{"formula": "diamond-cubic Ge", "sg": "Fd-3m", "case": "Ir on Ge's site, at the measured lattice, charge +1", "xc": "r2SCAN meta-GGA", "remark": "such values missed their lab check; one k-point can split like atoms by about 0.3 eV", "initial-state Ge 2p binding-energy shift from the perfect crystal (mean over 3 atoms 2.4 Å from the defect's centre, the lower in value of 2 sorts there) [eV]": 0.06, "initial-state Ge 2p binding-energy shift from the perfect crystal (one atom 2.4 Å from the defect's centre, the higher in value of 2 sorts there) [eV]": 0.13, "initial-state Ge 2p binding-energy shift from the perfect crystal (mean over 11 atoms 4.0 Å from the defect's centre) [eV]": 0.16}